At the PBE level, ZrTi2Si2Ge [Cmmm] (at 5 GPa) shows a lattice parameter a of 3.727 Å, a b-axis lattice constant of 4.445 Å, a unit cell dimension c of 11.35 Å, a volumetric mass density of 5.577 g/cm3, an average nearest-neighbor distance ⟨d$_{NN}$⟩ of 2.611 Å and a shortest Zr–neighbor distance in the first coordination shell of 2.745 Å.
According to PBE, orthorhombic ZnPdO$_{2}$ [Pmna, orthorhombic] (+2% (010) biaxial strain) has a lattice parameter a of 5.482 Å, a b-axis lattice constant of 4.156 Å, a unit cell dimension c of 4.449 Å, a volumetric mass density of 6.679 g/cm3, an average nearest-neighbor distance ⟨d$_{NN}$⟩ of 2.045 Å and a shortest Zn–neighbor distance in the first coordination shell of 2.054 Å.
According to r2SCAN, GeSi5N8 [Pm] (-2% biaxial strain in the (001) plane) has a lattice parameter a of 7.509 Å, a b-axis lattice constant of 2.876 Å, a unit cell dimension c of 7.732 Å, a volumetric mass density of 3.697 g/cm3, an average nearest-neighbor distance ⟨d$_{NN}$⟩ of 1.724 Å and a shortest N–neighbor distance in the first coordination shell of 1.708 Å.
According to PBE+U, monoclinic Co$_{2}$Cr$_{2}$Nb$_{2}$O$_{9}$ [Cc, monoclinic] has a lattice parameter a of 9.149 Å, a b-axis lattice constant of 5.275 Å, a unit cell dimension c of 14.50 Å and a cell angle beta (conventional cell) of 91.90 deg.
At the PBE level, monoclinic Ga$_{5}$AlN$_{5}$As [Cm, monoclinic] shows a lattice parameter a of 12.41 Å, a b-axis lattice constant of 3.320 Å, a unit cell dimension c of 8.038 Å, a volumetric mass density of 5.436 g/cm3, an average nearest-neighbor distance ⟨d$_{NN}$⟩ of 1.998 Å and a cell angle beta (conventional cell) of 106.3 deg.
According to r2SCAN, rhombohedral LaBiFe$_{2}$O$_{6}$ [R3, rhombohedral] (ferromagnetically ordered) has a lattice parameter a of 5.604 Å, a unit cell dimension c of 13.69 Å, a volumetric mass density of 7.430 g/cm3 and an average nearest-neighbor distance ⟨d$_{NN}$⟩ of 2.049 Å.
At the PBE+D3(BJ) level, Mo2Se3Te [P3m1] (-1% uniaxial strain along [11-20]) shows a lattice parameter a of 3.328 Å, a unit cell dimension c of 12.98 Å, a volumetric mass density of 7.463 g/cm3, an average nearest-neighbor distance ⟨d$_{NN}$⟩ of 2.557 Å, a shortest Se–neighbor distance in the first coordination shell of 2.523 Å and a d$_{max}$ from Se to its first coordination shell of 2.542 Å.
At the PBEsol level, orthorhombic Ga$_{2}$AlSb$_{3}$ [Imm2, orthorhombic] shows a lattice parameter a of 4.342 Å, a b-axis lattice constant of 13.01 Å, a unit cell dimension c of 6.122 Å, a volumetric mass density of 5.106 g/cm3 and an average nearest-neighbor distance ⟨d$_{NN}$⟩ of 2.650 Å.